PBEsol gives a (11-20) film of SrLa (about 8 Å thick, with Ca for the outermost Sr) a mean nearest-neighbour distance of 3.505 Å, an out-of-plane distance between the outermost atoms of 5.828 Å and a minimum distance d_min from a substitution site to any atom in the rest of the slab of 3.844 Å.
Tersoff (force field) predicts that a neutral Ge vacancy (site 1 of 2) in Ge (P43212) (24-atom cell, from the pure elements) has a formation energy E_f of 1.47 eV.
PBE predicts that a (100)-oriented surface of Ru2PAs (Pmn21, orthorhombic) (8.0 Å thin film) (remark: doubtful: it includes the strain energy of another functional's geometry) has a specific surface energy of 1.43 J m-2.
SevenNet-l3i5 (machine-learned potential) gives Sb substituting for Si (site 1 of 2) in Ge3SiC (R3m) (1 in 8) (remark: doubtful: it relaxed to a cell whose proportions differ from the given one's by over 8%) a substitution energy of 0.81 eV.